Crystal & Case & Functional & Remark & Result \\
\hline
amorphous In-Ga-Zn oxide (In:Ga:Zn = 5:1:6) & H atom (neighbours In at 1.89 Å (which has 5 O), In at 2.00 Å (5 O), In at 2.18 Å (5 O); nearest O at 2.51 and 2.53 Å) at interstitial H (charge -1; as H on metal; nearest metals In at 1.9 Å, In at 2.0 Å, In at 2.2 Å, Zn at 2.9 Å and In at 3.5 Å) & r2SCAN & such values missed their lab check, which had only other elements; a learned potential made the glass; usually not the lowest form at this charge; includes a lasting rearrangement of the glass & quadrupole coupling C_Q of ²H 0.048 MHz; field-gradient asymmetry η 0.65 \\
amorphous mixed oxide of indium, gallium and zinc in the atomic proportions 1:2:1 & Ga atom (bonded to 5 O; to 6 O without the defect; 3.99 Å from the defect) at an O vacancy holding one H (charge +1; as H on metal; the missing O was bonded to 3 Ga; nearest metals Ga at 1.9 Å, Ga at 2.3 Å, Ga at 2.3 Å, Zn at 2.5 Å and Ga at 3.4 Å) & r2SCAN & not checked against measurements; a learned potential made the glass; without the cell's charged background, about 0.2 eV higher per unit of positive charge; with the core hole its sign may differ & initial-state Ga 1s binding-energy shift (relative to its element's mean in the defect-free film) 0.23 eV; initial-state Ga 1s binding-energy shift (relative to the same atom without the defect) -0.03 eV \\